First-principles data

the CF₃ + Br⁺ + 2e⁻ channel in the electron ionization of gas-phase CF₃Br was studied in r²SCAN-D4//ωB97X-D3(BJ), where its thermochemical threshold at 0 K equals 14.72 eV.
An O atom (neighbours Ga at 1.83 Å (which has 3 O), Zn at 1.98 Å (4 O), In at 2.17 Å (6 O); 3.24 Å from the defect) at an O vacancy (charge +1; the missing O was bonded to 2 In and 2 Ga; nearest metals Ga at 1.8 Å, Ga at 1.9 Å, In at 2.2 Å, In at 2.4 Å and Ga at 3.5 Å) in amorphous indium gallium zinc oxide with an atomic ratio of In:Ga:Zn = 3:2:1 was studied in LAK on r²SCAN geometries (remark: a learned potential made the glass; this form is never the stable one in HSE06), where its s-projected atomic spin population (PAW sphere) equals 0.004 electrons and its p spin population ρ_p inside the atom's PAW sphere equals 0.064 electrons.
Within r²SCAN+rVV10, the reaction Si-H + H2O → Si-OH + H2 of one molecule with one Si-H bond in hydrogenated amorphous silicon carbide (SiC:H) with 42% H (modelled as Si40C44H60) (at one 1.49 Å bond picked for a low product, with the attacked Si bonded to 1 H and 3 C, and the leaving H to 1 Si, in the product) (remark: the glass is a bond-switching model) is found to have a Bader charge on the attacked Si atom of 2.91 e and a net atomic charge of the molecule's O from Bader analysis of -1.47 e.
Within PBEsol ΔSCF on r²SCAN+rVV10 geometries, an N atom (in C6H6N; bonded to H and C, and to Si of the surface) of the adsorbed product of the step OH* + aniline → NHPh* + H2O on α-cristobalite SiO2(101) with 4.9 single silanols per nm² (coverage 0.61 per nm²) (remark: its lab check passed, but had no case like this; the product may have lower forms) is found to have a binding energy E_b of the nitrogen 1s level with respect to the vacuum level of the surface without adsorbates (calibrated to one measured line) of 404.39 eV.
Within r²SCAN-D4/SMD//B3LYP-D4, the aqueous cleavage of the Si-N bond of Si(NHSiH3)(OSiH3)(OH)-NHSiH3 (a cluster model of silicon oxynitride) by HF with H3O⁺ (3 further explicit waters, etchant at 1 mol/L, its parts already together, associative path) (remark: this method missed its lab check; no saddle was found, so a constrained structure stands in for it) is found to have a ΔG(separated reactants → Si-N cleavage TS3) at 25 °C of -5.5 kJ mol⁻¹.
Within ωB97M-V/SMD//B3LYP-D4 with no outer waters, [Cu(HO₂)₂(H₂O)₃] (solvent: water) (square pyramidal, doublet, ligand bound by 2 O, protonated at O ×2; ligand, in any protonation state: peroxide) is found to have a Wiberg bond index between Cu and the ligand O atom of 0.30, a lowest Cu–O(H2O) WBI of 0.06 and a largest Cu–water Wiberg bond order of 0.15.
the reaction CH3NH* → CH3* + NH* on Si-terminated PtSi(011) (axes b < a < c) was studied in harmonic transition-state theory on RPBE//rev-vdW-DF2, where its log10 k_f(200 °C) in s⁻¹ equals -17.0, its log10 k_f(300 °C) in s⁻¹ equals -11.8 and its log10 k_f(400 °C) in s⁻¹ equals -8.1.
Within ωB97M-V/SMD//B3LYP-D4, aqueous Ti-O scission with HBr as the etching species (Ti(OH)₃-OTi(OH)₃ cluster for TiO₂) (3 further explicit waters, etchant at 1 mol/L, its parts already together, a path on which the metal first binds the new group) (remark: this method missed its lab check; the metal has fewer neighbors than in many solids, so may react far more easily than its film; the metal may hold too few waters; ωB97M-V's barriers on metals are below measured ones; forms with a further bridge, which can be much lower, were left out) is found to have a ΔG‡(25 °C, largest rise from reactants or any earlier minimum) of 54.9 kJ mol⁻¹ and a log10(k_Eyring/s⁻¹) per bond at 25 °C with 1 mol/L pre-associated etchant of 3.2.
CoSi₂ (cobalt silicide) (Fm-3m, cubic) (fluorite-type structure, under a constant hydrostatic pressure of 4 GPa, in tension along [111], other stresses relaxed, stress and strain counted from the hydrostatic state) was studied in r2SCAN (remark: the structure may change to another form before the highest stress), where its lateral strain ε_lat parallel to [1-10] at 9.4% axial extension equals -2.9 %, its lateral strain ε_lat parallel to [1-10] at 10% axial extension equals -3.1 %, its lateral strain ε_lat parallel to [1-10] at 12.5% axial extension equals -3.7 %, its lateral strain ε_lat parallel to [1-10] at 15% axial extension equals -4.1 %, its lateral strain ε_lat parallel to [1-10] at 17.5% axial extension equals -4.5 % and its lateral strain ε_lat parallel to [1-10] at 20% axial extension equals -4.9 %.
Within HSE06 ΔSCF on r²SCAN geometries, Al_C in cubic diamond (C) (charge -1, atom: C with 3 C at 1.50 Å and 1 Al at 1.77 Å, 1.8 Å from the defect) (remark: such values missed their lab check) is found to have a C 1s core-level shift relative to the perfect crystal of -3.16 eV.
the AlCl₃⁺ + NH₃ + 2e⁻ channel in electron ionization of gas-phase AlCl₃(NH₃) was studied in r²SCAN-D4//ωB97X-D3(BJ) (remark: not checked against measurements), where its thermochemical threshold at 0 K equals 12.72 eV.
Within transition-state theory on ωB97M-V//r²SCAN+rVV10, tetrakis(dimethylamido)hafnium adsorbed on a full inhibitor layer of butanethiol (bound by BuSH + OH* → C4H9S* + H2O; 3.1 per nm²) on amorphous Ta₂O₅ surface bearing 4.7 OH groups per nm² (1.27 nm² cell) (remark: not checked against measurements; one patch of a glass that a learned potential made; the slab has a lower form; with estimated vibrations) is found to have an Arrhenius desorption activation energy of the intact molecule at 250 °C of 1.58 eV, a log10 of the molecular desorption rate constant in s⁻¹ at 150 °C of 4.9, a log10 of the molecular desorption rate constant in s⁻¹ at 250 °C of 8.5 and a log10 of the molecular desorption rate constant in s⁻¹ at 350 °C of 10.9.